{"compound": "oxygen interstitial near the heterointerface of an amorphous HfO2 film on amorphous In2O3", "system": "distance to interface 2 = 5.0 Å, in a-In2O3, local coordination 2 In + 1 O at q = +2, 3 In at q = -2", "method": "HISS", "remark": "one site in one model; the glass itself may hold the carrier; includes a wider rearrangement of the stack; the defect moves or rebonds away from this site; not converged with the cell's size; the same calculation in HSE06 missed its lab check", "transition level above valence band of amorphous In2O3 (0/-2) [eV]": 2.52}